First-principles data

According to r2SCAN+rVV10, one Xe atom in PSG with a cation fraction P/(P + Si) of 1/9 (model Si32P4O74) (most stable site in a single supercell, center 3.25 Å from the nearest unperturbed host atom, shortest guest–host distance d(Xe–O) = 3.32 Å, static) (remark: the glass is a bond-switching model) has a net Bader charge of the xenon atom of 0.04 e, a maximum host-atom displacement of 0.07 Å and a glass strain energy of 0.01 eV.
At the r2SCAN+rVV10 level, one Xe atom in compacted SiO2 glass (transition state at a single cell's bottleneck: centre to nearest atom of the empty glass 1.76 Å, ring composition 8 Si and 8 O, shortest guest–glass separation Xe···O 2.69 Å) (remark: the glass is a bond-switching model) shows a net Bader charge of the xenon atom of 0.07 e, a maximum host-atom displacement of 0.95 Å and a glass strain energy of 1.69 eV.
At the r2SCAN+rVV10 level, one Xe atom in Si32C16O48H32 model of organosilicate glass (SiCOH) in which one bridge in four is CH2 (transition-state structure in a ring of 8 Si, 2 C and 6 O atoms at the bottleneck of a single cell, with a closest contact of 2.93 Å (Xe–O), centered 1.61 Å from the nearest atom in the unperturbed amorphous network) (remark: the glass is a bond-switching model) shows a net Bader charge of the xenon atom of 0.05 e, a maximum host-atom displacement of 1.54 Å and a glass strain energy of 0.88 eV.
At the r2SCAN+rVV10 level, one Xe atom in low-k organosilicate glass (SiCOH) with a 1:1 CH3:Si ratio (Si22C22O33H66 supercell) (guest at the saddle point, in the migration bottleneck of one glass model, centred 1.88 Å from the nearest atom before gas insertion, tightest contact Xe to H 2.90 Å) (remark: the glass is a bond-switching model; what the saddle joins is unconfirmed; the barrier is only a lower bound for its path; one of the path's saddles is unconfirmed, so the barrier may be too low) shows a net Bader charge of the xenon atom of 0.03 e, a maximum host-atom displacement of 2.98 Å and a glass strain energy of 0.65 eV.
At the r2SCAN+rVV10 level, one Xe atom in non-crystalline silicon oxycarbide containing 9 atom % C but no H (simulation cell Si42C10O64) (transition-state structure in a ring of 12 Si, 1 C and 11 O atoms at the bottleneck of a single cell, with a closest contact of 2.95 Å (Xe–O), centered 2.75 Å from the nearest atom in the unperturbed amorphous network) (remark: the glass is a bond-switching model; the top is approximate, as no saddle converged) shows a net Bader charge of the xenon atom of 0.05 e, a maximum host-atom displacement of 0.24 Å and a glass strain energy of 0.14 eV.
According to r2SCAN+rVV10, one Xe atom in amorphous C96H54 (a-C:H, [H] = 36 at.%) (guest at the saddle point, in the migration bottleneck of one glass model, centred 1.63 Å from the nearest atom before gas insertion, tightest contact Xe to H 2.22 Å) (remark: the glass is a bond-switching model) has a net Bader charge of the xenon atom of 0.06 e, a maximum host-atom displacement of 0.64 Å and a glass strain energy of 1.32 eV.
At the r2SCAN+rVV10 level, one Xe atom in Si30C10O55H30 model of organosilicate glass (SiCOH) with a methyl-to-silicon ratio of 1:3 (guest at the saddle point, in the migration bottleneck of one glass model, centred 0.87 Å from the nearest atom before gas insertion, tightest contact Xe to H 2.77 Å) (remark: the glass is a bond-switching model) shows a net Bader charge of the xenon atom of 0.04 e, a maximum host-atom displacement of 2.24 Å and a glass strain energy of 0.84 eV.